formula	space group	theory	result
Ti2NbP	Pnma	r2SCAN	mean Bader charge (Ti) 0.94 e; mean Bader charge (Nb) 0.18 e; mean Bader charge (P) -2.06 e
RbH2TeCl8	P-1	r2SCAN+rVV10	mean Bader charge (Rb) 0.90 e; mean Bader charge (H) 0.36 e; mean Bader charge (Te) 2.03 e; mean Bader charge (Cl) -0.46 e
MnRh4	I4/m	r2SCAN	mean Bader charge (Mn) 0.88 e; mean Bader charge (Rh) -0.22 e
CaY3Ru2	P4/mmm	r2SCAN	mean Bader charge (Ca) 0.92 e; mean Bader charge (Y) 1.18 e; mean Bader charge (Ru) -1.99 e
RhCu8	I4/mmm	r2SCAN	mean Bader charge (Rh) -0.42 e; mean Bader charge (Cu) 0.05 e
Pb2VF8	C2/m	r2SCAN+U	mean Bader charge (Pb) 1.66 e; mean Bader charge (V) 2.45 e; mean Bader charge (F) -0.72 e
ordered W0.625Mo0.375	P4/mmm	r2SCAN	mean Bader charge (W) -0.05 e; mean Bader charge (Mo) 0.08 e
C26H34Cl2N6O4	P-1	r2SCAN+rVV10	mean Bader charge (C) 0.18 e; mean Bader charge (H) 0.28 e; mean Bader charge (O) -1.25 e; mean Bader charge (N) -1.26 e; mean Bader charge (Cl) -0.77 e
ordered AgTe0.5S1.5	Cmc21	r2SCAN+rVV10	mean Bader charge (Ag) 0.44 e; mean Bader charge (Te) 1.15 e; mean Bader charge (S) -0.68 e
LaAgAl	Imm2	r2SCAN	mean Bader charge (La) 1.38 e; mean Bader charge (Ag) -1.28 e; mean Bader charge (Al) -0.09 e
Ca2InTaO6	C2/m	r2SCAN	mean Bader charge (Ca) 1.62 e; mean Bader charge (In) 1.99 e; mean Bader charge (Ta) 3.01 e; mean Bader charge (O) -1.37 e
ZnO	R3m	r2SCAN	mean Bader charge (Zn) 1.28 e; mean Bader charge (O) -1.28 e
Ba2SrGeO	P4/mmm	r2SCAN+rVV10	mean Bader charge (Ba) 1.19 e; mean Bader charge (Sr) 1.35 e; mean Bader charge (Ge) -2.23 e; mean Bader charge (O) -1.51 e
Pd6AuZn	C2/m	r2SCAN	mean Bader charge (Pd) -0.07 e; mean Bader charge (Au) -0.17 e; mean Bader charge (Zn) 0.58 e
YCuZnGa2	I-4m2	r2SCAN	mean Bader charge (Y) 1.69 e; mean Bader charge (Cu) -0.42 e; mean Bader charge (Zn) -0.17 e; mean Bader charge (Ga) -0.55 e
Ca3Pt4Si4	Immm	r2SCAN	mean Bader charge (Ca) 1.45 e; mean Bader charge (Pt) -1.94 e; mean Bader charge (Si) 0.85 e